ZrSi₂ in No. 63 was studied in r2SCAN+SOC, where its DOS near EF (about ±0.2 eV) equals 0.234 states/eV per atom.